fluorinated wurtzite ZnO(0001), with 5.6 bridging F per nm², recoil ejection of F from the surface, kick along the outward normal to the F atom, which has 3 F-Zn bonds to the surface and lies 0.01 Å below the highest atom, 1.08 nm² cell at 0 K, one trajectory after a recoil of 5.553 eV / r2SCAN molecular dynamics (remark: the fragment may still share charge with the slab where its flight was stopped) / potential energy change at 7.32 fs 0.69 eV / potential energy change at 15.45 fs 1.88 eV / potential energy change at 23.26 fs 2.76 eV / potential energy change at 34.26 fs 3.53 eV / potential energy change at 46.98 fs 3.87 eV
TiN(111)/o-Hf<sub>0.5</sub>Zr<sub>0.5</sub>O<sub>2</sub>/TiN(111) capacitor, added O atom (bonded to 4 Ti at 1.90 to 2.01 Å; 2.6 Å into the electrode from the electrode's outer plane that the polarization points towards) at interstitial O (2.6 Å into the electrode from the electrode's outer plane that the polarization points towards) in a stack / DFT-r2SCAN (remark: one small model of the interface; a lower structure may be missing; the stack's own moments are left out) / ground-state atoms-in-molecules (AIM) charge on O -1.19 e
pristine Rh(111), ordered monolayer of the sulfonic acid C18H38O3S (R-SO3H → RSO3* + ½ H2, R = octadecyl), molecules packed at 4.02 per nm², 1 to a cell / optB88-vdW on rev-vdW-DF2 geometries (remark: this kind of calculation missed its lab check; such changes were mostly too negative; noisy by about 0.05 eV) / work-function modification Δϕ due to the coating -2.63 eV
indium zinc oxide (amorphous, 1 In per 2 Zn), O atom (bonded to 1 In and 3 Zn; 3.02 Å from the defect) at an O vacancy holding one H (charge -1; as H on metal; the missing O was bonded to 4 Zn; nearest metals Zn at 1.8 Å, Zn at 1.8 Å, Zn at 2.0 Å, Zn at 2.1 Å and Zn at 2.9 Å) / LAK on r2SCAN geometries (remark: such values missed their lab check; a learned potential made the glass; it may ionize in a larger cell; metals trap two of the electrons, and in HSE06 such forms are almost never as stable as charge +1) / ¹⁷O C_Q 1.29 MHz
silicon at the Σ5 (001) twist grain boundary in body-centered cubic tungsten, areal solute density 1/1.00 nm⁻² / DFT-r2SCAN (remark: not checked against measurements) / solute energy at the most stable free-surface site on either side of the fracture, relative to substitutional solution in bulk W (negative = segregates) -2.98 eV
4H-silicon carbide, complex of a Sc dopant on a Si site and a vacant C site, 4H polytype, charge -2, spin 1/2, on the hexagonal site of C and the quasi-cubic site of Si, about Cs symmetry, nucleus: Sc with 4 C at 2.18 to 2.95 Å, part of the defect and with the most spin / DFT-HSE06 / Voronoi spin population of the atom 0.218 electrons / N<sub>s</sub>↑ − N<sub>s</sub>↓ in the atom's PAW sphere 0.003 electrons / p-orbital spin population in the atom's PAW sphere 0.033 electrons / d-orbital spin population in the atom's PAW sphere 0.129 electrons
CF2 adsorbed on bare α-Al2O3(1-102), coverage 0.82 per nm², intact / r2SCAN+rVV10 (remark: at best metastable, as a reacted form is lower in r2SCAN+rVV10; a bond of the surface opens) / surface distortion energy 2.19 eV / energy cost of distorting the adsorbate from its free geometry to its adsorbed geometry 0.18 eV / interaction energy of the deformed adsorbate and surface -3.80 eV / E<sub>ads</sub>,nl (nonlocal dispersion part of the adsorption energy) -0.17 eV / ΔZPE_ads 0.11 eV / highest harmonic ν̃ of the adsorbate 1181 1/cm
gaseous InMe(nBu), name: butyl(methyl)indium / binary-encounter-Bethe (BEB) theory on G0W0 levels//ωB97X-D3(BJ) (remark: not checked against measurements) / electron ionization (EI) cross-section peak energy 70 eV